Computed values

Within a mean-field microkinetic model on rev-vdW-DF2 (worse than guessing on published processes), the thermal ALD recipe for Rh on Rh(111) (Rh(acac)(cod)/purge/NH3/purge/H2/purge) (doses: 10 Pa for 2 s then 100 Pa for 10 s then 100 Pa for 10 s, with 5 s purges, acac: acetylacetonate, cod: 1,5-cyclooctadiene) (remark: this model missed its lab check; the model has no sink for the precursor's carbon, so any that stays limits growth; the precursor may go on decomposing, so the real window may end far lower; the film may be impure) is found to have a lowest temperature of the ALD window (scanned from 50 to 400 °C) of 375 °C.

Within a mean-field microkinetic model on RPBE//rev-vdW-DF2 (worse than guessing on published processes), thermal ALD of ruthenium on Ru(10-15) with RuCp(CO)2Et as the precursor and N2H4 as the co-reactant (doses: 10 Pa for 2 s then 100 Pa for 10 s, with 5 s purges) (remark: this model missed its lab check; every site acts as a step edge in the model; the precursor already loosens a ligand as it lands; the model has no sink for the precursor's carbon, so any that stays limits growth) is found to have a lowest temperature of the ALD window (scanned from 50 to 400 °C) of 400 °C.